ΔSCF with PBEsol predicts that Ce-doped {Lu9Y3}[Sc8](Al12)O48 has a luminescence energy of 2.562 eV.
ΔSCF with PBEsol predicts that Ce-doped {Ca9Y3}[Sc8](Si9Al3)O48 has a luminescence energy of 2.433 eV.
ΔSCF with PBEsol gives Ce-doped {Ca6Tb6}[Al4Zr4](Al10Si2)O48 a luminescence energy of 2.645 eV.
VASP (PBE) gives Ce-doped {Lu10Ca2}[Al4Hf2Sc2](Al12)O48 a luminescence energy of 2.631 eV and a phonon-induced line width at 300 K of 215 meV.